Computed values

crystal  system  method  remark  isotropic ¹¹⁵In hyperfine coupling a [MHz]  axial ¹¹⁵In hyperfine coupling b (A∥ = a + 2b) [MHz]
cassiterite (tin dioxide)  In-Nb pair (In_Sn–Nb_Sn), charge +1, spin 1/2, about Cs symmetry, nucleus: In with 6 O at 2.09 to 2.28 Å, part of the defect, 2.28 Å from the atom with the most spin  PBEsol on HSE06 geometries  the isotropic part lacks core polarization  -55.3  -1.19